First-principles data

Q: What does DFT (PBEsol) give for a (110)-oriented Nb5CN4 surface (#87) (14.8-Å-thick slab)?
A: The average nearest-neighbor distance ⟨d_NN⟩ is 2.105 Å, the film thickness measured between the outermost atomic centers is 13.75 Å and the minimum interatomic distance is 1.998 Å.

Task: estimate the DFT (PBEsol) result for tin on the bismuth site (Sn_Bi) in InGa2As2Bi (#156) (1/4 substitution) (remark: doubtful: it includes the strain energy of another functional's geometry).
Answer: ΔE_sub -0.2 eV

Task: estimate the DFT (PBEsol) result for cubic V3Si (remark: doubtful).
Answer: electronic density of states near the Fermi level (within about 0.4 eV) 1.181 states/eV per atom

Task: estimate the PET-OMat-S (machine-learned potential) result for ordered Mg0.2Zn0.8S (#160).
Answer: bulk modulus B_0 66 GPa

Task: estimate the DFT-LDA result for Hf2AlRu3 (#164).
Answer: ΔE_f -0.8 eV atom⁻¹

Q: What does HSE06@PBE give for a sheet of AlCl3 (C2/m) (2 layers)?
A: The computed smallest direct gap is 6.870 eV.

Q: What does DFT (PBE) give for a (111)-oriented vacancy-ordered double perovskite Cs2MoCl6 surface (6.1-Å-thick slab)?
A: The average nearest-neighbor distance ⟨d_NN⟩ is 2.673 Å, the film thickness measured between the outermost atomic centers is 2.772 Å and the minimum interatomic distance is 2.403 Å.

Q: What does DFT (PBEsol) give for a neutral Li interstitial in Si2CGe (R3m) (32-atom cell)?
A: The electronic density of states near the Fermi level (within about 0.4 eV) is 0.236 states/eV per atom.